Simulation summary

With transition-state theory on optB88-vdW//r²SCAN+rVV10, we obtain for the reaction [C2H5S]* + Ru(tmm)(CO)3 → [C2H5S]Ru(tmm)(CO)2* + CO (Ru(tmm)(CO)3 = tricarbonyl(trimethylenemethane)ruthenium) at a full inhibitor layer of diethyl sulfide (bound by Et2S → C2H5S* + C2H5*; 2.2 per nm²), less one molecule per cell, on TiN (100), bare (supercell area 1.78 nm², p_gas = 10 Pa) (remark: not checked against measurements; a spectator ligand has slipped on or left its metal; an unconfirmed saddle; the top may be a constrained point on the way into the layer; with estimated vibrations) a log10 of the rate constant from the adsorbed state in s⁻¹ at 250 °C of -2.3.
With transition-state theory on optB88-vdW//r²SCAN+rVV10, we obtain for the reaction [C3H5O]* + HfCl4 → Cl* + [C3H5O]HfCl3* at a full inhibitor layer of acetone (bound by acetone → C3H5O* + ½ H2; 4.4 per nm²) on clean (0001) facet of Ru (supercell area 1.57 nm², p_gas = 10 Pa) (remark: not checked against measurements; from a constrained structure, not a true saddle; the top may be a constrained point on the way into the layer; with estimated vibrations) a log10 of the rate constant from the adsorbed state in s⁻¹ at 250 °C of 8.7.
With r²SCAN+rVV10, we obtain for the reaction C2H5S2* + H* → ethanedithiol at a full inhibitor layer of 1,2-ethanedithiol (bound by ethanedithiol + OH* → C2H5S2* + H2O; 3.3 per nm²) on a-HfO2 slab with 6.7 surface OH per nm² (1.19 nm² supercell) (remark: one patch of a glass that a learned potential made) a H–S separation at the saddle point for the bond that forms of 1.56 Å, a dTS(O–H) of the bond cleaved in the reaction of 1.38 Å, a S-Hf interatomic distance at the TS geometry (shorter of two bonds broken in the reaction) of 2.99 Å, a longer of the two scissile S–Hf bond lengths in the TS geometry of 3.02 Å, a lower limit of the transition-state imaginary frequency of 798 cm^-1 and a ZPE correction to the barrier of -0.16 eV.
With r²SCAN+rVV10, we obtain for the reaction Ru(dmpd)* + H2 → RuH* + Hdmpd on methylated amorphous SiO2 (a model of SiOCH), with 2.8 Si-CH3 and 1.4 OH per nm², carrying the product of O-H* + Ru(dmpd)2 → O-Ru(dmpd)* + Hdmpd (1.45 nm² supercell) (remark: one patch of a glass that a learned potential made; the precursor's own reaction is doubtful; the slab may have a lower form) a newly formed Ru-H bond length in the product of 1.56 Å.
With RPBE//r²SCAN+rVV10, we obtain for the reaction Ru(acac)3 → Ru(acac)2* + acac* (Ru(acac)3 = tris(acetylacetonato)ruthenium) on clean (111) facet of Cu (1.48 nm² supercell) (remark: r2SCAN+rVV10 missed its lab check on barriers; a lower, reacted state exists; the saddle may be that of another motion) an activation energy from the adsorbed state of 0.56 eV.
With transition-state theory on optB88-vdW//r²SCAN+rVV10, we obtain for bis(ethylcyclopentadienyl)ruthenium adsorbed on a full inhibitor layer of butanethiol (bound by BuSH → C4H9S* + ½ H2; 6.1 per nm²) on clean (110) facet of W (1.48 nm² supercell) (remark: not checked against measurements; with estimated vibrations) a log10 k_des (k_des in s⁻¹) for desorption of the intact molecule at 150 °C of 12.3.